First-principles data

* an O vacancy in amorphous In-Zn oxide (In:Zn = 2:1), mean over samples, Fermi level at the conduction band minimum, against ½O2: HSE06 (relaxed in HSE06) (remark: a learned potential made the glass; not checked against measurements) formation energy at the most stable site (charge +2) 1.29 eV, formation energy at the most stable site (charge 0) 2.30 eV
* a-In-Ga-Zn-O (In:Ga:Zn = 4:2:3) containing an H_i defect, EF at CBM, ½H2 as reference state, 168-atom structure no. 4: HISS (remark: a learned potential made the glass; not checked against measurements) formation energy at the most stable site (charge +1) -1.22 eV, formation energy at the most stable site (charge -1, counting only the hydride at -1) 0.25 eV
* hydrogen interstitial (H_i) in amorphous In-Ga oxide with In:Ga = 1:2, EF at CBM, ½H2 as reference state, 180-atom structure no. 2: HISS (remark: a learned potential made the glass; not checked against measurements) formation energy at the most stable site (charge +1) -0.52 eV, formation energy at the most stable site (charge -1, counting only the hydride at -1) 0.34 eV, formation energy at the most stable site (charge -1, as a hydroxyl beside two trapped electrons) -0.55 eV
* hydrogen interstitial (H_i) in amorphous Ga-Zn oxide with Ga:Zn = 1:1, EF at CBM, ½H2 as reference state, 162-atom structure no. 7: HSE06 (relaxed in HSE06) (remark: a learned potential made the glass; not checked against measurements) formation energy at the most stable site (charge +1) -0.36 eV, formation energy at the most stable site (charge -1, counting only the hydride at -1) 0.05 eV, formation energy at the most stable site (charge -1, as a hydroxyl beside two trapped electrons) 0.41 eV
* an O vacancy in amorphous In-Zn oxide (In:Zn = 1:3), 153-atom sample no. 3, Fermi level at the conduction band minimum, against ½O2: r2SCAN (remark: a learned potential made the glass; not checked against measurements) formation energy at the most stable site (charge +2) 1.54 eV, formation energy at the most stable site (charge 0) 2.95 eV
* an O vacancy in amorphous In-Ga-Zn oxide (In:Ga:Zn = 2:3:1), 174-atom sample no. 7, Fermi level at the conduction band minimum, against ½O2: HISS (remark: a learned potential made the glass; not checked against measurements) formation energy at the most stable site (charge +2) 2.95 eV, formation energy at the most stable site (charge 0) 2.97 eV
* a-In-Ga-Zn-O (In:Ga:Zn = 1:4:1) containing an H_i defect, EF at CBM, ½H2 as reference state, 174-atom structure no. 4: HISS (remark: a learned potential made the glass; not checked against measurements) formation energy at the most stable site (charge +1) -0.71 eV, formation energy at the most stable site (charge -1, counting only the hydride at -1) 0.31 eV, formation energy at the most stable site (charge -1, as a hydroxyl beside two trapped electrons) -0.63 eV
* interstitial H in amorphous In-Ga-Zn oxide (In:Ga:Zn = 3:2:1), 174-atom sample no. 3, Fermi level at the conduction band minimum, against ½H2: HSE06 (relaxed in HSE06) (remark: a learned potential made the glass; not checked against measurements) formation energy at the most stable site (charge +1) -1.20 eV, formation energy at the most stable site (charge -1, counting only the hydride at -1) 0.98 eV
* hydrogen interstitial (H_i) in amorphous Ga-Zn oxide with Ga:Zn = 1:5, EF at CBM, ½H2 as reference state, 150-atom structure no. 6: DD-PBE0 (remark: a learned potential made the glass; not checked against measurements; corrected for the glass's own relaxation) formation energy at the most stable site (charge +1) -0.55 eV
* an O vacancy in amorphous In-Ga-Zn oxide (In:Ga:Zn = 1:1:4), 156-atom sample no. 5, Fermi level at the conduction band minimum, against ½O2: HSE06 (relaxed in HSE06) (remark: a learned potential made the glass; not checked against measurements) formation energy at the most stable site (charge 0) 2.49 eV
* hydrogen interstitial (H_i) in amorphous In-Ga oxide with In:Ga = 3:1, EF at CBM, ½H2 as reference state, 180-atom structure no. 7: HISS (remark: a learned potential made the glass; not checked against measurements; the trap may ionise in a larger cell; includes a lasting rearrangement of the glass) formation energy at the most stable site (charge -1, as a hydroxyl beside two trapped electrons) 0.62 eV
* interstitial H in amorphous In-Ga-Zn oxide (In:Ga:Zn = 2:1:1), 171-atom sample no. 1, Fermi level at the conduction band minimum, against ½H2: HSE06 (remark: a learned potential made the glass; not checked against measurements; includes a lasting rearrangement of the glass) formation energy at the most stable site (charge -1, as a hydroxyl beside two trapped electrons) 0.06 eV